Simulation summary

HfTa2WC4 (space group R3m) / WC (remark: doubtful: it includes the strain energy of another functional's geometry) / ΔEf -0.59 eV/atom
CoPd2Ni (space group P3m1) / EAM (force field) / Voigt–Reuss–Hill shear modulus 52.62 GPa / Hill-averaged Young's modulus 142.8 GPa / C11 253.7 GPa / C12 149.4 GPa / C13 110.6 GPa / C33 253.4 GPa
ordered GaSe0.25S0.75 (space group P3m1) / PET-OMat-S+D3(BJ) (machine-learned potential) / ΔEf -0.67 eV/atom
ZnSiO3 (space group Ibam), -1% biaxial strain in the (100) plane / MACE-MPA-0 (machine-learned potential) / energy relative to the unstrained structure 1.287 meV atom⁻¹ / mean in-plane stress σ∥ (positive = tensile) -1.405 GPa
Zn5Se2Te3 (space group R3m) / PBE / volume per atom 27.1 Å^3/atom
magnesium metasilicate (space group R32) / MACE-MPA-0 (machine-learned potential) / bulk modulus B 205 GPa; vs measured: MgSiO3 (perovskite, Pnma): bulk modulus = 247 GPa (single crystal, 298 K, isothermal, K0' = 4, X-ray diffraction compression)
ordered Ge0.5Si2.5N4 (space group I-4), (110)-plane biaxial strain: -2% / r2SCAN / volume per atom 9.5 Å^3/atom
ordered Ba0.5Sr0.5HfO3 (space group P4/mmm) / r2SCAN (remark: doubtful) / hole effective mass (harmonic mean over directions) 1.297 m_e
titanium(II) chloride (space group P-3m1) / PBE+D3(BJ) (remark: doubtful) / largest atomic spin magnetic moment 0.133 μ_B
Mn4GeS8 (space group F-43m) / PET-OMat-S (machine-learned potential) / lowest optical-branch frequency at the BZ center (negative for an imaginary mode) 137.4 cm-1
Pd3Ir (space group Pm-3m) / SevenNet-l3i5 (machine-learned potential) / longitudinal acoustic velocity (polycrystalline average) 4.631 km/s / polycrystalline transverse sound velocity 2.160 km/s / elastic-constant Debye temperature TD 292.4 K
LuYAl2O6 (space group R32), -1% biaxial strain in the (0001) plane / PET-MAD-S 1.6+D3(BJ) (machine-learned potential) / energy relative to the unstrained structure 3.344 meV atom⁻¹ / mean in-plane stress σ∥ (positive = tensile) -5.471 GPa
Mg5ZnO6 (space group C2/m), +2% biaxial strain in the (001) plane / PET-MAD-S 1.6 (machine-learned potential) / volume per atom 9.6 Å^3/atom
La2Ti2O7 (space group Cmc21) / PBE (remark: doubtful: it includes the strain energy of another functional's geometry) / ΔEf -3.30 eV/atom
AlB2-type vanadium diboride, uniaxially strained by +1.6% along [1-100], zero transverse strain / PBE / density of electronic states g(E) within roughly 0.2 eV on either side of the Fermi level 0.417 states/eV per atom / ⟨vF⟩ 4.772 10⁵ m/s / energy relative to the unstrained structure 4.040 meV atom⁻¹ / axial stress under uniaxial loading (tensile positive) 10.29 GPa
Fe2PtPd2Ni3 (space group Pmm2) / PBEsol / calculated energy gap 0.00 eV
ordered Sc0.875Al0.125N (space group C2/m), under uniaxial strain of -1.2% in the [100] direction / PBEsol / energy relative to the unstrained structure 1.887 meV atom⁻¹ / axial stress under uniaxial loading (tensile positive) -4.538 GPa
WVS4 (space group P-6m2) / PBE+D3(BJ) / magnetic moment per atom 0.12 Bohr magnetons per atom
Ba2VCrO5 (space group Cc) / PBE+U / a-axis length 17.46 Å / lattice constant b 5.826 Å / length of lattice vector c 5.777 Å / conventional unit cell angle β 109.2 °
zinc-blende cadmium monosulfide (space group F-43m), (001)-plane biaxial strain: -1% / PBEsol / calculated direct band gap 0.985 eV; vs measured: unstrained CdS (sphalerite, F-43m): band gap = 2.42 eV (298 K)
B2NAs (space group R3m), on the lattice of B2NP / PBE / mean NN distance 1.670 Å / average nearest-neighbor distance at the 4-coordinate As site 1.917 Å
GeSi11 (space group Pmm2), uniaxially strained by +3% along [010], zero transverse strain / PBEsol / energy relative to the unstrained structure 9.863 meV atom⁻¹ / axial stress under uniaxial loading (tensile positive) 5.057 GPa
Ga8SnGeO16 (space group P-1), -3% biaxial strain in the (010) plane / PBEsol / conduction-band effective mass 0.27 m_e
cubic aluminium nitride (space group F-43m) / B3PW91 / calculated energy gap 4.96 eV; vs measured: band gap = 5.34 eV (zinc blende, indirect)
In2B5AlN8 (space group P3m1), (0001)-plane biaxial strain: +2% / PBE / lattice strain Δd/d0 of the (0001) planes -0.679 %
PbSnS2 (space group R-3m) / PET-OMat-S (machine-learned potential) / bulk modulus B 54 GPa
FeIr (space group R-3m), +3% biaxial strain in (0001), no Poisson relaxation / PBEsol / largest atomic spin magnetic moment 2.730 μ_B / energy relative to the unstrained structure 43.21 meV atom⁻¹ / mean in-plane stress σ∥ (positive = tensile) 16.87 GPa
Pb3ZrTi2O9 (space group P4mm), under uniaxial strain of +0.8% in the [001] direction / PBE0 / calculated energy gap 3.88 eV
TaW7N8 (space group Fmm2) / PET-OMat-S (machine-learned potential) / Voigt–Reuss–Hill shear modulus 144.1 GPa / Hill-averaged Young's modulus 381.3 GPa
ordered Ga0.4In0.2Al0.4N (space group R3m), (0001)-plane biaxial strain: +1% / LDA / a-axis length 3.004 Å / length of lattice vector c 36.57 Å / mass per unit volume 6.593 g/cm³ / mean NN distance 2.093 Å / minimum first-shell distance around In 2.250 Å / distance from In to its farthest first-shell neighbor 2.258 Å
La2CoCuSb4 (space group P-4m2) / LDA / magnetic moment per atom 0.08 Bohr magnetons per atom
Be2TaScSn2 (space group P-3m1), at 4 GPa / PBE / density of electronic states g(E) within roughly 0.2 eV on either side of the Fermi level 0.279 states/eV per atom